Simulation summary

Q: What does HSE06 + spin-orbit coupling give for In0.0625Al0.3125Ga0.625Sb/Al0.8125Ga0.1875Sb on GaSb(001)?
A: The electron barrier from the first layer into the second is 0.180 eV, the hole barrier from the first layer into the second is 0.246 eV, the calculated first layer's gap is 0.945 eV and the calculated second layer's gap is 1.371 eV.

Task: estimate the r2SCAN+rVV10 result for the Re(0001)–bixbyite-structured In2O3(110) interface (remark: this method failed a lab check: a work of adhesion's change between two substrates).
Answer: work of separation 2.25 J/m², work of adhesion (at most twice the metal's surface energy) 2.25 J/m² and contact angle 107 degrees

Q: What does r2SCAN+rVV10 with HSE06 band edges give for P-3m1 CaMg2Bi2(0001) with a P-3m1 CaMg2N2(0001) overlayer?
A: The valence offset (film less substrate) is -1.61 eV and the conduction offset (film less substrate) is 1.12 eV.

Task: estimate the r2SCAN+rVV10 with HSE06 band edges result for Pm-3m NiAl(110) on a P-4m2 HgCdTe2(100) [zincblende (110)] substrate (remark: this method failed a lab check: a barrier's change between two metals on one substrate).
Answer: electron barrier -0.47 eV and hole barrier 0.91 eV

Q: What does r2SCAN with HSE06 band edges give for CoY/amorphous HfO2 (remark: a learned potential made the glass; doubtful)?
A: The hole barrier is 4.48 eV.

Q: What does r2SCAN+rVV10 give for P-31m CdAs2O6(10-10) on P42/nmc HfO2(001)?
A: The work of separation is 2.76 J/m², the shortest distance across is 1.85 Å and the interface dipole is 2.38 eV.

Task: estimate the r2SCAN with HSE06 band edges result for Ni2In3 on ZnO(000-1) (remark: this method failed its lab check).
Answer: electron barrier 0.46 eV and hole barrier 2.03 eV

Task: estimate the r2SCAN with HSE06's opening result for amorphous SiO2/largely crystalline HfO2 with an oxide layer of 75% Be and 25% Ce (remark: a learned potential made the glass).
Answer: calculated slab gap 2.676 eV

Q: What does r2SCAN+rVV10 give for P6_3/mmc MoTe2(0001) with a Pnnm CrB4(001) overlayer?
A: The shortest distance across is 2.59 Å and the interface dipole is 0.54 eV.

Task: estimate the r2SCAN+rVV10 result for Im-3m Ra(100) on R-3c Ga2O3(01-12) (remark: this method failed a lab check: work of separation).
Answer: work of separation 1.88 J/m²

Q: What does dielectric-dependent PBE0 give for amorphous TiN0.19O1.71 on InGaP2 (remark: a learned potential made the glass; this method failed its lab check)?
A: The calculated insulator gap is 3.910 eV.

Task: estimate the HSE result for I-42d ZnSnP2(110) with a F-43m CdS(110) overlayer (remark: not checked against measurements).
Answer: valence offset (film less substrate) -1.06 eV and conduction offset (film less substrate) -0.67 eV